First-principles data

SrAl2H2 in P-3m1 / phonons alone in PBEsol, at 300 K / electron mean free path at 300 K 41.2 nm